Calculations on the (010) surface of CaAl2O4 in P21/m with band alignment in G0W0 (on r²SCAN's bands) (remark: about 0.4 eV more on a face of like energy) yield a G₀W₀ ionisation potential (IP) of 7.51 eV and a one-shot GW electron affinity at the most stable facet of -0.79 eV.